Simulation summary

## Cu4In2Sn (space group R-3m), at 12 GPa
PET-OMAD-S (machine-learned potential) results
atomic volume: 15.1 Å^3/atom

## Co2Hf4NiPt (space group Pm), 5 GPa
MACE-MPA-0 (machine-learned potential) results
atomic volume: 16.3 Å^3/atom

## MgPb3Se2Te2 (space group Cmm2)
r2SCAN meta-GGA results
atomic volume: 31.6 Å^3/atom

## C4Cl3CoO4Ge (space group R3)
r2SCAN+D3(BJ) results
atomic volume: 19.1 Å^3/atom

## PtTe4Ti (space group P2/m), 6 GPa
r2SCAN+D3(BJ) results
atomic volume: 24.0 Å^3/atom

## BaHg2Sb2Sr (space group P-3m1), 4 GPa
SOGGA results
atomic volume: 27.3 Å^3/atom

## MnGa2Al6 (space group P-62m), P-62m order with 0% unlike pairs
PET-OMat-S (machine-learned potential) results
atomic volume: 16.0 Å^3/atom

## CuMo2O8Zn (space group P-1), 4 GPa
MACE-MPA-0 (machine-learned potential) results
atomic volume: 11.4 Å^3/atom